AM05 predicts that stannite Cu2HgSnSe4 (space group I-42m) (-2% biaxial strain in the (001) plane) has an E<sub>strain</sub> of 3.566 meV atom⁻¹ and a half-trace of the in-plane stress tensor (compression negative) of -1.159 GPa. r2SCAN+D4 gives C6H4ClNO (space group P21) (-1% biaxial strain in the (100) plane) a m<sub>h</sub>* (harmonic average over directions) of 3.026 m₀, an E<sub>strain</sub> of 0.125 meV atom⁻¹ and a half-trace of the in-plane stress tensor (compression negative) of -0.165 GPa. r²SCAN predicts that Al<sub>2</sub>ZnN (space group Cmcm) has a crystallographic density D<sub>x</sub> of 4.659 g/cm3, a ⟨d<sub>NN</sub>⟩ of 2.133 Å, an a-axis lattice constant of 2.927 Å, a cell parameter along the b axis of 15.26 Å, a cell parameter along the c axis of 4.256 Å and an average distance from the Al site to the atoms in its nearest-neighbour shell of 2.132 Å. PBEsol predicts that PdCu<sub>4</sub>Ag (space group F-43m) has a DOS near E<sub>F</sub> (about ±0.2 eV) of 0.406 states/eV per atom.